Computed values

Within HSE06 on r2SCAN+rVV10 geometries, tetragonal (P42/nmc) ZrO2 with Y on 12.5% of the cation sites, Ce on 6.25% of the cation sites and compensating vacancies on 3.12% of the O sites (stress-free, one quasi-random Zr26Y4Ce2O62 cell) (remark: not checked against measurements) is found to have a calculated band gap Eg (counting any defect levels) of 3.86 eV.
Within PBEsol, non-polar orthorhombic Hf₀.₅Zr₀.₅O₂ (space group Pbcn) co-doped with 3.12 cat.% Al and 3.12 cat.% Ta (no applied stress, one SQS realization with cell contents Hf₁₅Zr₁₅AlTaO₆₄) (remark: not checked against measurements) is found to have a min(apc, bpc, cpc) of 4.925 Å, a pseudocubic lattice parameter bpc, with apc ≤ bpc ≤ cpc of 5.178 Å and a longest cell edge in the pseudocubic setting of 5.671 Å.